Calculated properties

LDA run on HgZnS2 [Pmn21] finished: transverse acoustic velocity v_T in polycrystalline form = 1.909 km/s, Θ_D (elastic) = 228.9 K
PET-OMat-S (machine-learned potential) run on Y2AgHgGa4Al2 [C222] finished: transverse acoustic velocity v_T in polycrystalline form = 2.211 km/s, Θ_D (elastic) = 271.6 K
PET-OMat-S (machine-learned potential) run on Zr8SnGe3 [I4mm] finished: transverse acoustic velocity v_T in polycrystalline form = 2.369 km/s, Θ_D (elastic) = 287.1 K
PET-OMat-S (machine-learned potential) run on Ca2K2IBr5 [P1, no. 1] finished: transverse acoustic velocity v_T in polycrystalline form = 1.273 km/s, Θ_D (elastic) = 125.6 K
MACE-MPA-0 (machine-learned potential) run on Cd2SnPbSb4 [I-4] finished: transverse acoustic velocity v_T in polycrystalline form = 1.337 km/s, Θ_D (elastic) = 135.4 K
PET-MAD-S 1.6 (machine-learned potential) run on InSc2Y3N6 [P2/m, no. 10] finished: transverse acoustic velocity v_T in polycrystalline form = 4.422 km/s, Θ_D (elastic) = 613.9 K
PBEsol run on ZnBeTeS [Pm, no. 6] finished: transverse acoustic velocity v_T in polycrystalline form = 2.782 km/s, Θ_D (elastic) = 336.9 K
PBEsol run on PtRhCaO6 [P312, no. 149] finished: transverse acoustic velocity v_T in polycrystalline form = 2.631 km/s, Θ_D (elastic) = 376.5 K
SevenNet-0 (machine-learned potential) run on NbTi2Zr3N6 [C2/m, no. 12] finished: transverse acoustic velocity v_T in polycrystalline form = 3.898 km/s, Θ_D (elastic) = 580.0 K
vdW-DF2 run on Sc2CdSeTe3 [P1, no. 1] finished: transverse acoustic velocity v_T in polycrystalline form = 1.393 km/s, Θ_D (elastic) = 137.7 K
r²SCAN run on SrSnHgO2Cl2 [Cm] finished: transverse acoustic velocity v_T in polycrystalline form = 1.709 km/s, Θ_D (elastic) = 204.5 K
PET-MAD-S 1.6 (machine-learned potential) run on Ba2Sr2ZnCd [Amm2] finished: transverse acoustic velocity v_T in polycrystalline form = 1.553 km/s, Θ_D (elastic) = 147.4 K
PBEsol run on AlInRb2S4 [P2/m, no. 10] finished: transverse acoustic velocity v_T in polycrystalline form = 2.638 km/s, Θ_D (elastic) = 307.2 K
PBEsol run on BeCd5S4Se2 [Cm] finished: transverse acoustic velocity v_T in polycrystalline form = 1.951 km/s, Θ_D (elastic) = 227.3 K
PET-OMAD-S (machine-learned potential) run on Sc2Te2Se [Cc] finished: transverse acoustic velocity v_T in polycrystalline form = 2.194 km/s, Θ_D (elastic) = 242.4 K
PET-OMAD-S+D3(BJ) (machine-learned potential) run on BaSr2CaS4 [Cmmm] finished: transverse acoustic velocity v_T in polycrystalline form = 2.908 km/s, Θ_D (elastic) = 325.6 K
PET-OMat-S (machine-learned potential) run on Sn4AsI2Br3 [C2/m] finished: transverse acoustic velocity v_T in polycrystalline form = 1.348 km/s, Θ_D (elastic) = 134.4 K
MACE-MPA-0+D3(BJ) (machine-learned potential) run on GaAlSi2O6 [P31m, no. 157] finished: transverse acoustic velocity v_T in polycrystalline form = 4.533 km/s, Θ_D (elastic) = 668.6 K
PBEsol run on CsRb2KS2 [P-4m2] finished: transverse acoustic velocity v_T in polycrystalline form = 1.587 km/s, Θ_D (elastic) = 157.2 K
PET-OMAD-S (machine-learned potential) run on Pd2PtTe6 [R-3] finished: transverse acoustic velocity v_T in polycrystalline form = 1.839 km/s, Θ_D (elastic) = 213.1 K
MACE-MPA-0 (machine-learned potential) run on Co4Ni6CuAg [I4/mmm] finished: transverse acoustic velocity v_T in polycrystalline form = 3.196 km/s, Θ_D (elastic) = 468.7 K
HSE06 run on Al2In2P3Sb [R3m, no. 160] finished: transverse acoustic velocity v_T in polycrystalline form = 3.005 km/s, Θ_D (elastic) = 340.0 K
PET-OMat-S (machine-learned potential) run on Cd5ZnTe3SSe2 [Cm] finished: transverse acoustic velocity v_T in polycrystalline form = 1.682 km/s, Θ_D (elastic) = 178.5 K
SevenNet-0 (machine-learned potential) run on CsAlC2S5O [P1] finished: transverse acoustic velocity v_T in polycrystalline form = 1.904 km/s, Θ_D (elastic) = 223.4 K